Simulation summary

Q: What does rVV10 give for Hf₂TiTe₆ in P3̄m1, No. 164?
A: The average DOS within approximately ±0.2 eV of the Fermi level is 0.399 states/eV per atom, the GH is 19.48 GPa, the E_VRH is 48.21 GPa, the c11 is 72.13 GPa, the c12 is 16.14 GPa and the c13 is 15.68 GPa.

Task: estimate the GGA-PBEsol result for Co₄Ni in Immm, No. 71 (+2.4% biaxial strain in the (100) plane, other dimensions held).
Answer: average DOS within approximately ±0.2 eV of the Fermi level 1.147 states/eV per atom, spin polarisation in the vicinity of the Fermi level -73.41 %, largest atomic spin magnetic moment 1.736 μ_B, strain energy Es 19.80 meV atom⁻¹ and average in-plane stress (tensile positive) 11.86 GPa

Q: What does r²SCAN give for Ta₂Pd in P4/nmm, No. 129?
A: The average DOS within approximately ±0.2 eV of the Fermi level is 0.787 states/eV per atom, the intraband plasma frequency ωp (isotropic average) is 5.157 eV, the intraband plasma energy for polarisation parallel to the basal plane is 5.665 eV, the unscreened plasma frequency along c is 3.949 eV, the product of resistivity and electron mean free path, averaged over directions is 8.895 10⁻¹⁶ Ω m² and the basal-plane ρλ is 7.451 10⁻¹⁶ Ω m².

Task: estimate the r2SCAN+SOC result for Sc₄AuAg₃ in P4/mmm, No. 123.
Answer: average DOS within approximately ±0.2 eV of the Fermi level 0.688 states/eV per atom

Task: estimate the LDA (VWN) result for Mo₂CSi in P6₃/mmc, No. 194.
Answer: average DOS within approximately ±0.2 eV of the Fermi level 0.598 states/eV per atom

Task: estimate the LDA result for VSiC₂ in R3m, No. 160.
Answer: average DOS within approximately ±0.2 eV of the Fermi level 0.560 states/eV per atom and mean magnitude of the group velocity on the Fermi surface 2.433 10⁵ m/s

Task: estimate the r²SCAN result for NiCu in Amm2, No. 38 (on the lattice of RhCu).
Answer: average DOS within approximately ±0.2 eV of the Fermi level 1.038 states/eV per atom, spin polarisation in the vicinity of the Fermi level -63.24 %, largest atomic spin magnetic moment 0.643 μ_B, intraband plasma frequency ωp (isotropic average) 5.030 eV and product of resistivity and electron mean free path, averaged over directions 9.648 10⁻¹⁶ Ω m²

Q: What does HSE06 give for Pd₃In₂ in I4/mmm, No. 139 (on the lattice of Pd3Al2)?
A: The average DOS within approximately ±0.2 eV of the Fermi level is 0.247 states/eV per atom.

Q: What does HSE06 give for Ru₂GaP in P4/mmm, No. 123 (on the lattice of Ru2AlP)?
A: The average DOS within approximately ±0.2 eV of the Fermi level is 0.137 states/eV per atom.

Q: What does HSE06 give for TaNbNi in Ima2, No. 46?
A: The average DOS within approximately ±0.2 eV of the Fermi level is 0.786 states/eV per atom.

Q: What does HSE06 give for BaScSe2 in R-3m?
A: The average DOS within approximately ±0.2 eV of the Fermi level is 0.409 states/eV per atom, the mean magnitude of the group velocity on the Fermi surface is 5.673 10⁵ m/s, the GH is 35.90 GPa, the E_VRH is 89.74 GPa, the c11 is 97.81 GPa and the c12 is 28.12 GPa.

Task: estimate the BEEF-vdW result for Ta5Cu in C2/m.
Answer: average DOS within approximately ±0.2 eV of the Fermi level 0.869 states/eV per atom

Q: What does LDA give for Pt₅Rh in P4/mmm, No. 123?
A: The average DOS within approximately ±0.2 eV of the Fermi level is 1.797 states/eV per atom.

Task: estimate the r²SCAN result for ZrPt₂S₂Te₄ in P3m1, No. 156 (at 1.5 GPa).
Answer: average DOS within approximately ±0.2 eV of the Fermi level 0.382 states/eV per atom

Task: estimate the r2SCAN+rVV10 result for Mg3Y in Pm-3m.
Answer: average DOS within approximately ±0.2 eV of the Fermi level 0.794 states/eV per atom, mean magnitude of the group velocity on the Fermi surface 4.977 10⁵ m/s, intraband plasma frequency ωp (isotropic average) 5.009 eV and product of resistivity and electron mean free path, averaged over directions 11.62 10⁻¹⁶ Ω m²

Task: estimate the r2SCAN+SOC result for Zn4Ag3 in I4/mmm.
Answer: average DOS within approximately ±0.2 eV of the Fermi level 0.248 states/eV per atom

Task: estimate the GGA-PBEsol result for Zn₅InTe in P4/mmm, No. 123.
Answer: average DOS within approximately ±0.2 eV of the Fermi level 0.320 states/eV per atom

Q: What does LDA give for Ni2Ge in P63/mmc (-1% biaxial strain in the (11-20) plane)?
A: The average DOS within approximately ±0.2 eV of the Fermi level is 0.598 states/eV per atom.

Q: What does SOGGA give for AlSc2Zr in P4/mmm?
A: The average DOS within approximately ±0.2 eV of the Fermi level is 0.910 states/eV per atom and the mean magnitude of the group velocity on the Fermi surface is 2.875 10⁵ m/s.

Q: What does r²SCAN give for LaGa₂AlSb₄ in C2/m, No. 12 (on the lattice of InGa2AlSb4)?
A: The average DOS within approximately ±0.2 eV of the Fermi level is 0.419 states/eV per atom.

Q: What does AM05 give for Ir in I4/mmm?
A: The average DOS within approximately ±0.2 eV of the Fermi level is 1.215 states/eV per atom and the mean magnitude of the group velocity on the Fermi surface is 6.408 10⁵ m/s.

Task: estimate the GGA-PBEsol result for Mg₂TaIn in P4/mmm, No. 123.
Answer: average DOS within approximately ±0.2 eV of the Fermi level 0.406 states/eV per atom, mean magnitude of the group velocity on the Fermi surface 4.856 10⁵ m/s, GH 56.84 GPa, E_VRH 140.2 GPa, c11 149.1 GPa and c12 76.47 GPa

Task: estimate the r²SCAN result for Mg₂PtPd in P4/mmm, No. 123.
Answer: average DOS within approximately ±0.2 eV of the Fermi level 0.211 states/eV per atom and mean magnitude of the group velocity on the Fermi surface 11.40 10⁵ m/s

Task: estimate the WC result for TaZr₃C₄ in Pm3̄m, No. 221.
Answer: average DOS within approximately ±0.2 eV of the Fermi level 0.215 states/eV per atom